r²SCAN predicts that a Zn atom (neighbours O at 1.94, 1.94, 1.95 and 1.98 Å; nearest metal Zn at 3.03 Å; 2.07 Å from the defect) at an O vacancy (charge +2; the missing O was bonded to 1 In, 1 Ga and 1 Zn; nearest metals In at 1.7 Å, Zn at 2.1 Å, Zn at 3.0 Å, Ga at 3.1 Å and Ga at 3.4 Å) in amorphous InGaZnO4 (a-InGaZnO4) (remark: such values missed their lab check; a learned potential made the glass; includes a lasting rearrangement of the glass) has a C_Q (e²qQ/h) of ⁶⁷Zn of -11.1 MHz and a quadrupolar asymmetry of 0.65.